DFT results

PBEsol predicts that a Mg_Zn center in ZnCo2Zr [P4/mmm] (site fraction 1/8) has a substitution energy of 0.65 eV.
r2SCAN predicts that Ag5Au7 [C2/m] has an a-axis lattice constant of 12.41 Å, a unit-cell parameter b of 4.118 Å and a unit-cell parameter c of 9.163 Å.
AM05 predicts that a (101)-oriented Sn4AuPt surface [P4/mmm] (slab thickness = 11.4 Å) has a calculated band gap of 0.00 eV.
PBEsol gives Li [Immm] a density of states within about 0.4 eV of the Fermi energy of 0.467 states/eV per atom.
SOGGA gives a Zn_Ni center in NiZr2LaN4 [Cmcm] (site fraction 1/4) a density of states within about 0.4 eV of the Fermi energy of 0.336 states/eV per atom.
HSE06 gives a Hg_In center in BiIn [P-6m2] (site fraction 1/18) (remark: doubtful: the cells may differ in a second way, such as a distortion that only some of them made, so their differences needn't come from the stated change) a density of states within about 0.4 eV of the Fermi energy of 0.429 states/eV per atom.
HISS gives a neutral Ga_Te center in a sheet of ordered GaTe0.5Se0.5 (supercell size: 32 atoms) (remark: doubtful) an E_vac − E_VBM of 5.41 eV.
HISS predicts that Pb2Cu [Fm-3m] has a volume per atom of 25.1 Å^3/atom.
HSE06 gives a neutral V_Ca center in CaB12Sn [Fm-3m] (supercell size: 56 atoms) a calculated largest spacing between adjacent energy levels near the Fermi level of 0.545 eV and a calculated gap between the highest occupied and lowest unoccupied levels of 0.000 eV.
PBEsol predicts that NiIr2Fe [I-4m2] has a bulk modulus B0 of 276 GPa.
HISS gives a neutral Zr_Sn center in Sn2CoZr6 [P-62m] (supercell size: 27 atoms) (remark: doubtful: a missing or small moment may come from starting with too little spin, or none) a density of states within about 0.4 eV of the Fermi energy of 0.697 states/eV per atom.
PBEsol gives Ag2RhZr [I4/mmm] a ΘD (elastic) of 313.6 K.